First-principles data

1. W6C5 in C2/m: DFT (PBE) mean W-site bond distance (CN = 5) 2.195 angstrom
2. hexagonal Al1 Ga1 In2 O6 in P-6m2, +0.5% (0001) biaxial strain: DFT (PBEsol) E_strain 0.580 meV per atom, average in-plane stress (σxx + σyy)/2 (tensile > 0) 1.437 GPa